Calculated properties

| compound | system | method | remark | result |
|---|---|---|---|---|
| Mn substituting for Al at the coincidence interface of Al-terminated θ-CuAl2(001) with Ti(0001) | one solute atom per 1.08 nm², matched at 3:15 surface cells, rotated by 15°, Ti strained by 0.1% and -3.6% | DFT (r2SCAN) | not checked against measurements; an idealized interface, with no sites tried inside the Ti; the partner has distorted; the host has moments that may be an artifact; the interface was relaxed in a higher electronic state | energy of the solute at its most stable segregation site minus that on a substitutional site in bulk CuAl2 -0.21 eV |
| Mn substituting for Al at the coincidence interface of Al-terminated θ-CuAl2(001) with N-terminated WC-type TaN(0001) | substituting for Al 2.7 Å from the interface plane, one solute atom per 1.08 nm², matched at 3:15 surface cells, rotated by 15°, TaN strained by 0.1% and -3.7% | DFT (r2SCAN) | not checked against measurements; an idealized interface, with no sites tried inside the TaN | segregation energy relative to a substitutional site in bulk CuAl2 (negative = favorable segregation) -0.28 eV |
| CuAl2 (θ phase) (211) twin boundary with Pd on Cu sites | substituting for Cu 2.8 Å from the boundary plane, one solute atom per 0.74 nm² | DFT (r2SCAN) | not checked against measurements | segregation energy relative to a substitutional site in bulk CuAl2 (negative = favorable segregation) -0.08 eV |